First-principles data

HSE06 on r²SCAN geometries run on amorphous InGaZnO4, O atom (bonded to 1 In and 2 Ga; 3.43 Å from the defect) at an O vacancy (charge +2; the missing O was bonded to 1 In and 2 Ga; nearest metals Ga at 1.9 Å, Ga at 2.2 Å, In at 2.3 Å, Zn at 2.8 Å and Zn at 2.9 Å) (remark: such values missed their lab check; a learned potential made the glass) finished: C_Q (e²qQ/h) of ¹⁷O = 5.58 MHz